Computed values

r2SCAN on r2SCAN+rVV10 geometries gives a surface W atom (bonded to 10 W, and to F of the adsorbate; 0.1 Å above the adsorbate-free surface's top heavy atom; one of 3 alike) beside intact adsorbed HfF4 on bare W(110) slab (surface coverage 0.88 nm⁻²) a W Bader charge (ground state) of 0.28 e, a Bader charge on W in the core-hole state, including the charge of the hole of -0.30 e and an initial-state ΔBE(W 4f7/2) range across like atoms (max − min) of 0.20 eV.